Crystal; System; Functional; Remark; net growth per cycle (GPC) of Rh at 100 °C [atoms/nm²]; net growth per cycle (GPC) of Rh at 200 °C [atoms/nm²]; net growth per cycle (GPC) of Rh at 300 °C [atoms/nm²]; net growth per cycle (GPC) of Rh at 400 °C [atoms/nm²]
thermal ALD of Rh films on a Rh(211) substrate by alternating pulses of (EtCp)Rh(CHD) and CH3OH; doses: 10 Pa for 2 s then 100 Pa for 10 s, with 5 s purges, chd: 1,3-cyclohexadiene; a mean-field microkinetic model on r²SCAN+rVV10//rev-vdW-DF2 (worse than guessing on published processes); "this model missed its lab check; every site acts as a step edge in the model; the precursor already loosens a ligand as it lands; the model has no sink for the precursor's carbon, so any that stays limits growth; the slab's lower magnetic state isn't used; no growth of Rh, with solid C favoured; that may be false, as this functional puts deposition too far uphill"; 0.00; 0.00; 0.00; 0.00